isolated slab with 6 metal-atom layers built from bulk P42/nmc HfO2 in the (001) orientation, indexed on a 3.6 × 3.6 × 5.2 Å cell, with 2 × (O added as a peroxide) on each face per 25 Å² cell by PBEsol on r2SCAN+rVV10 geometries (remark: not checked against measurements) -> energy of the crystal that it was cut from relative to the bulk monoclinic (P21/c) phase 134.8 meV per cation
a free-standing (101) film of 8 cation layers cut from polar orthorhombic (Pca21) Hf0.5Zr0.5O2, polar axis c, Hf and Zr in alternate planes, with 3 × (O replaced by 2 F) on each face per 37 Å² cell by one-shot HSE06 on r2SCAN+rVV10 orbitals and geometries (remark: not checked against measurements) -> energy of the crystal that it was cut from relative to the bulk monoclinic (P21/c) phase 66.1 meV per cation, change in ionisation energy from the bare film (from the bulk band edge, mean of both faces) 2.72 eV
freestanding ZrO2 membrane with (001) faces and 8 cation layers, derived from the polar oIII polymorph (Pca2_1), polar axis c, in-plane lattice relaxed, with areas as cut, bare, faces named by its polarization as cut by LDA on r2SCAN+rVV10 geometries (remark: not checked against measurements) -> energy of the crystal that it was cut from relative to the bulk monoclinic (P21/c) phase 40.1 meV per cation